First-principles data

According to GGA-PBEsol, NiAu$_{4}$Cu$_{2}$ in I4/mmm has an elastic constant C33 of 166.7 GPa, an elastic constant C44 of 76.79 GPa, a Poisson's ratio (Hill average) of 0.355, a longitudinal speed of sound in a polycrystal of 3.900 km/s, a transverse speed of sound in a polycrystal of 1.847 km/s and an elastic Debye temperature of 248.5 K.